crystal  space group  case  functional  result
rhombohedral Al$_3$GaBAs$_5$  R3m  -  r²SCAN  energy of formation -0.35 eV per atom
orthorhombic PdSrH$_4$  Immm  +1.5% shear strain between [001] and [100]  HSEsol  lowest optical phonon at the zone centre (negative if imaginary) 109.9 cm⁻¹
zinc-blende ZnSe  F$\bar{4}$3m  -  r²SCAN  highest zone-centre vibration of the computed cell 210.0 cm⁻¹
hexagonal Sc$_2$PBi  P6$_3$/mmc  -  PET-OMAD-S (machine-learned potential)  volume 21.7 Å³ per atom